When monoclinic Ba4SnGeP4 in P21 is calculated with PET-MAD-S 1.6 (machine-learned potential), the transverse elastic wave velocity in the polycrystal is 2.130 km/s and the Debye temperature (elastic) is 224.6 K.

We ran DFT (PBEsol) on a (101) slab of tetragonal SrCu4Ga4 in I4/m (7.9 Å film) and found that its density of states within about 0.2 eV of the Fermi energy is 0.423 states/eV per atom.

When CoAu5In2 in Pm is calculated with HISS, the density of states within about 0.4 eV of the Fermi energy is 0.237 states/eV per atom, the spin polarization around the Fermi energy is -0.19 % and the maximum site-projected spin moment is 1.977 μB.

We ran DSH on Ta_Cd in stannite Cu2CdSiTe4 (20% Ta) and found that its total spin moment per cell is 1 μB and its maximum site-projected spin moment is 0.990 μB.

We ran r2SCAN meta-GGA on Pd substituting for Pt (4-fold site) in Ba2Pt3AuGa4 in P-4m2 (1 in 12) and found that its energy of substitution is 0.2 eV.

We ran PET-OMat-S (machine-learned potential) on a neutral Mn vacancy (14-fold site) in Mn3Ga4 in R-3m (28-atom cell, Ga-rich) and found that its defect formation energy is 0.5 eV.

When neutral V_Sb (6-fold site) in triclinic BiSbSTe2 in P1 (30-atom cell) is calculated with rev-vdW-DF2, the mean outward displacement of first-shell atoms from the defect site is -0.068 angstrom and the max. displacement of host atoms is 0.210 angstrom.

We ran HSE06 hybrid DFT on rhombohedral La2FeCoO6 in R-3 and found that its calculated energy gap is 2.9 eV.

We ran HSE06 hybrid DFT on tetragonal diplatinum silicide and found that its bulk modulus B0 is 231 GPa.

When orthorhombic InGaPSb in Pmm2 is calculated with DFT-LDA, the calculated energy gap between occupied and unoccupied states is 0.000 eV.

We ran MS1 on a (100) slab of monoclinic AgSbSe3 in C2/m (20.4 Å film) and found that its calculated energy gap is 0.0 eV.

When a substitutional vanadium impurity at the Al site in wurtzite aluminium nitride in P63mc (1 in 36) is calculated with SOGGA, the total spin moment per cell is 1.999 μB and the maximum site-projected spin moment is 1.740 μB.

We ran DFT (PBEsol) on Mo substituting for Pt (site 3 of 3) in PtS in P42/m (1 in 16) and found that its total spin moment per cell is 3.926 μB and its maximum site-projected spin moment is 2.145 μB.

We ran DFT (PBEsol) on the (001) surface of AuZn in P213 (10.0 Å film) and found that its electron work function is 4.7 eV.

When monoclinic TaMoS2Se2 in P2/m is calculated with r²SCAN+D3(BJ), the formation enthalpy is -1.0 eV atom⁻¹.

We ran r2SCAN meta-GGA on the (11-20) surface of CoPt2O6 in P-31m (10.2 Å film) and found that its average nearest-neighbor distance ⟨dNN⟩ is 1.945 angstrom, its z_max − z_min of the slab's atomic positions is 9.524 angstrom and its min. internuclear distance is 1.823 angstrom.

We ran HSE06 hybrid DFT on a (010) slab of monoclinic V5Pd in C2/m (9.1 Å film) and found that its calculated energy gap is 0.0 eV.

We ran DFT (PBEsol) on a substitutional vanadium impurity at the Al site in β1-Cu3Al in Fm-3m (1 in 8) (remark: doubtful) and found that its energy of substitution is 1.8 eV.

When HfZr3Pt4Al2Bi2 in C2 is calculated with PET-MAD-S 1.6 (machine-learned potential), the transverse elastic wave velocity in the polycrystal is 2.069 km/s and the Debye temperature (elastic) is 249.0 K.

We ran DFT (PBEsol) on a (100) film of La2Rh2Bi (about 8 Å thick (on the ordered crystal's own axes), with Ce for the outermost La) and found that its magnetic moment is 0.1 Bohr magnetons per atom.

When the (001) surface of NaVF4 in P21/c (7.3 Å film) is calculated with DFT (PBEsol), the electron affinity χ is 4.0 eV.

We ran HSE12s on scheelite-type holmium vanadate and found that its magnetic moment is 0.7 Bohr magnetons per atom.

When a sheet of monoclinic MnCoO4 in C2/m (1 layer) is calculated with HSE06+D3(BJ) (remark: doubtful: this k-mesh is coarse for a metal), the ionisation energy is 9.6 eV.

We ran r²SCAN+SOC on a (010) slab of orthorhombic BaCu2Ga5 in Immm (10.6 Å film) and found that its density of states within about 0.2 eV of the Fermi energy is 0.311 states/eV per atom.

When tetragonal BeCu2SiTe4 in I-42m is calculated with HSE06 hybrid DFT, the calculated width of the largest electronic gap close to EF is 0.885 eV and the calculated energy gap between occupied and unoccupied states is 0.885 eV.

When Al_Si in tetragonal ZrCoSi in P4/nmm (1 in 8) is calculated with DFT-LDA, the density of states within about 0.4 eV of the Fermi energy is 0.748 states/eV per atom.

We ran HSE06 hybrid DFT on a (101) film of V8Sn (about 12 Å thick ({310} on the underlying cubic axes), with Si for the outermost Sn) and found that its electron work function is 3.5 eV.

We ran DFT (PBEsol) on Rh5Ga2Ge in Pbam and found that its density of states within about 0.4 eV of the Fermi energy is 0.553 states/eV per atom.

We ran r2SCAN meta-GGA on WMoRuRh in Pmmm and found that its density of states within about 0.4 eV of the Fermi energy is 0.745 states/eV per atom.

When As_Se (site 2 of 4) in hexagonal TiMo3Se8 in P-6m2 (1 in 24) is calculated with GFN1-xTB (tight binding), the density of states within about 0.4 eV of the Fermi energy is 0.446 states/eV per atom.

When a (100) slab of tetragonal YFe2Ge2 in I4/mmm (5.9 Å film) is calculated with HISS (remark: doubtful), the electron work function is 4.2 eV.

We ran PET-OMat-S (machine-learned potential) on Zr_La in trigonal MgLaIr2Ge2 in P-3m1 (1 in 6) and found that its energy of substitution is 2.5 eV.